Simulation summary

According to binary-encounter-Bethe (BEB) theory on G0W0 levels//ωB97X-D3(BJ), gaseous RuCp2 (name: bis(cyclopentadienyl)ruthenium) (remark: not checked against measurements) has a rate coefficient for ionization by electron impact (Maxwell–Boltzmann distribution, k_BT_e = 2 eV) of 2.2e-15 m³/s, a rate coefficient for ionization by electron impact (Maxwell–Boltzmann distribution, k_BT_e = 3 eV) of 1.2e-14 m³/s, a rate coefficient for ionization by electron impact (Maxwell–Boltzmann distribution, k_BT_e = 5 eV) of 6e-14 m³/s and a rate coefficient for ionization by electron impact (Maxwell–Boltzmann distribution, k_BT_e = 10 eV) of 2.6e-13 m³/s.

According to DD-PBE0, H_i defect in amorphous In-Sn oxide, cation ratio In:Sn = 9:1 (site average, E_F at the conduction-band edge, referenced to ½H₂) (remark: a learned potential made the glass; not checked against measurements; some of its traps are shallow in r2SCAN, and may ionise in a larger cell) has an E^f (q = -1) of 1.11 eV.

According to PBEsol on HSE06 geometries, the Sr_Zr–Cl_O complex in m-ZrO₂ (charge -2, spin 1/2, on the O site with 3 Zr at a mean 2.09 Å, about C1 symmetry, nucleus: Zr with 7 O at 2.05 to 2.27 Å, 5.57 Å from the atom with the most spin) (remark: hardly checked against measurements for such a metal; the orbital term is left out, and may be large; the isotropic part lacks core polarization) has a Zr-91 spin-dipolar hyperfine constant A_dip (A∥ = A_iso + 2A_dip) of 0.44 MHz.

At the DFT-r2SCAN level, an O atom (neighbours Ga at 1.89 Å (which has 5 O), Ga at 1.97 Å (5 O), Zn at 2.03 Å (4 O), In at 2.29 Å (5 O); 3.65 Å from the defect) at interstitial H (charge -1; as H on metal; nearest metals Ga at 1.8 Å, In at 1.9 Å, Ga at 2.2 Å, Ga at 3.2 Å and Ga at 3.3 Å) in amorphous In-Ga-Zn oxide (In:Ga:Zn = 1:4:1) (remark: not checked against measurements; a learned potential made the glass; usually not the lowest form at this charge; includes a lasting rearrangement of the glass; without the cell's charged background, about 0.2 eV higher per unit of positive charge; with the core hole its sign may differ) shows an initial-state ΔBE(O 1s) vs. the O mean in the defect-free film of -0.61 eV and an initial-state oxygen 1s core-electron binding energy minus that of the same atom without the defect of -0.56 eV.

According to DFT-r2SCAN, an O atom (bonded to 1 In and 2 Ga; 3.91 Å from the defect) at an O vacancy with one H 5.5 Å away (charge +1; as H on metal; the missing O was bonded to 1 In and 2 Ga; the metals nearest to the vacant site are Ga at 1.8 Å, Ga at 2.1 Å, In at 2.3 Å, Ga at 2.8 Å and Ga at 3.3 Å) in amorphous In-Ga-Zn oxide (In:Ga:Zn = 2:3:1) (remark: such values missed their lab check; a learned potential made the glass) has a ¹⁷O QCC (C_Q) of 6.05 MHz and a quadrupole asymmetry parameter η of 0.83.

At the r²SCAN+rVV10 level, the band of the bend of OH bonded to Ga and Hf (the lower in wavenumber of 2 such; one mode per cell) at the reacting site after the step O-HfCl3* + H2O → O-HfCl2(OH)* + HCl (earlier: HfCl4 binds at O-H and loses Cl as HCl) on amorphous InGaZnO₄ surface carrying 6.9 × 10¹⁴ OH/cm² (cell area 1.2 nm²) (remark: such values missed their lab check in r2SCAN+rVV10; one small patch, and a learned potential made the glass; other bonds also changed, which the equation doesn't show; the product may have lower forms) shows an ω_harm of 695 cm-1 and a harmonic frequency with H replaced by D of 509 cm-1.

According to RPBE at r²SCAN's lattice, the Si_Al–Mg_Al complex in theta-Al₂O₃ (defect charge 0, C1 point symmetry) has a ⟨d(Si–O)⟩ over 4 O neighbors of the defect Si of 1.651 Å.

At the RPBE//r²SCAN+rVV10 level, the reaction Cu* + Cl* + Htfac(g) → Cu(tfac)* + HCl(g) (tfac = trifluoroacetylacetonate) at a top Cu atom (originally bonded to 4 Cl) on CuCl₂(001) slab (1.67 nm² surface cell) (remark: not checked against measurements; a lower magnetic state may exist; its electronic state is in doubt) shows a ΔE_rxn for the ligand-uptake step of 1.27 eV.

According to rev-vdW-DF2//r²SCAN+rVV10, the reaction Al(PMe3)2* + 3 F* → Al vacancy + AlF3(PMe3)2(g) at a top Al atom (originally bonded to 5 F) on α-AlF₃(112̄0) (1.39 nm² surface cell) (remark: not checked against measurements; a state may be metastable) has an energy to desorb the etch product of 2.89 eV.

According to LC-ωPBE-D3(BJ)/SMD//B3LYP-D4, aqueous hydrolytic cleavage of the Si–Si bond of SiH₃–SiH₃ by water, a molecular cluster model of silicon (no further explicit solvent waters, etchant at 1 M, direct pathway, no adduct) (remark: this method missed its lab check) has a Gibbs energy of the transition state relative to the separated reactants (Si-O forming, Si-Si breaking and H transfer, 25 °C) of 191.1 kJ/mol and a free energy of the product complex with respect to the isolated reactants at 25 °C of -46.0 kJ/mol.

At the DFT-HSE06 level, Cl on O's site in amorphous In-Ga-Zn oxide (In:Ga:Zn = 1:3:6) (at an O site originally bonded to In at 2.12 Å, Zn at 2.15 Å, In at 2.29 Å, In at 2.41 Å) (remark: a learned potential made the glass; not checked against measurements; one site in one model; includes a lasting rearrangement of the glass) shows a Fermi level, counted upwards from the conduction band minimum, at which the ion takes two electrons and parts into a neutral O vacancy and a distant ion (charge +1) of 0.72 eV.

At the DFT-HSE06 level, Zr on Y's site next to interstitial O in cubic Y2O3 [Ia-3] (charge 0, spin 1/2, on the Y site with 6 O at a mean 2.28 Å, about C1 symmetry, nucleus: O with 1 Zr at 2.15 Å and 3 Y at 2.22 to 2.34 Å, 2.51 Å from the atom with the most spin) (remark: this charge is never the stable one) shows a ¹⁷O A-tensor eigenvalue of smallest magnitude of -0.17 MHz, a ¹⁷O principal hyperfine coupling constant (middle by magnitude) of -0.44 MHz, a largest-magnitude principal value of the ¹⁷O hyperfine tensor of -10.7 MHz and a core-polarization contribution to the ¹⁷O isotropic hyperfine coupling constant of 2.58 MHz.

According to r²SCAN on r²SCAN+rVV10 geometries, an F atom (bonded to W; F-W 1.84 Å; one of 2 alike) of intact adsorbed WF6 on pristine aluminum (111) substrate (at a coverage of 0.91/nm²) (remark: partly dissociated, with a bond stretched by over 18%; at best metastable, as a reacted form is lower) has a Bader atomic charge q(F) in the electronic ground state of -0.60 e, a QTAIM charge of F in the presence of the core hole, including the hole's charge of 0.02 e, a Bader electrons gained by the adsorbate upon core-hole creation (overestimates the charge transfer) of 0.80 and a difference between the highest and lowest initial-state F 1s shifts of like atoms of 0.12 eV.

At the PBEsol at r²SCAN's lattice level, the v_P–C_P complex in zinc-blende InP (charge +2, Cs symmetry, local vibrational mode: the 2nd highest of 3) shows a harmonic frequency calculated in the 64-atom host supercell with one k-point of 533 cm-1.

According to DFT-HSE06, the Nᵢ–Y_Al complex in wurtzite AlN [P6₃mc] (charge +1, spin 1, about C1 symmetry, nucleus: Al with 5 N at 1.85 to 2.30 Å, 2.3 Å from the atom with the most spin) (remark: the isotropic part lacks core polarization) has an isotropic component of the aluminum-27 hyperfine interaction of 4.46 MHz and a ²⁷Al anisotropic hyperfine constant b (A∥ = a + 2b) of 2.25 MHz.

At the ωB97M-V//r²SCAN+rVV10 level, the reaction Sc* + 3 F* + 2 HI(g) → Sc vacancy + ScFI2(g) + 2 HF(g) at a top Sc atom (originally bonded to 5 F) on 5-fold site on the ScF₃(100) surface (1.62 nm² surface cell) (remark: r2SCAN+rVV10 missed its lab check on which materials etch; includes a rearrangement of the surface; the vacancy's form may be peculiar to r2SCAN+rVV10) shows a ΔE_overall per atom removed of 5.89 eV.